Calculated properties

crystal, symmetry, system, method, remark, result
Ag2HgGeTe4, "I-4, No. 82", -, GW (G₀W₀@HSE06), -, calculated least direct gap 0.76 eV
Re4Si7, "Cm, No. 8", free holes, r2SCAN + SOC, "The undoped crystal's own electrons and holes change the coefficient by 10 μV/K or more up to 10¹⁹ per cm³ at 300 K, up to 10²⁰ at 600 K and up to 10²⁰ at 900 K, and the second set's often at heavier doping and lower temperature too. Those values, of which some even have their sign reversed, hang on the overlap, and on giving electrons and holes the same relaxation time. HSE06 gives these bands a gap of 0.25 eV", Seebeck coefficient at 900 K (doping 1e+19 per cm³) -7 μV/K
As0.08Te0.27Se0.65 glass, -, -, r2SCAN with HSE06's shift, -, calculated Tauc gap 1.246 eV; refractive index at 1550 nm 3.043
Ni0.25Mg0.75TiO3, "R-3, No. 148", chemically disordered alloy, r2SCAN+U, -, mixing energy -1.0 meV/atom; interaction parameter -0.026 eV per shared site; net spin moment 0.00 μB/atom